r2SCAN predicts that Mg2 N3 V1 (Cmc2$_1$) has an elastic shear modulus of 58 GPa and an E-modulus of 153 GPa.
r2SCAN gives Al1 B6 V2 (P6/mmm) an elastic shear modulus of 203 GPa and an E-modulus of 475 GPa.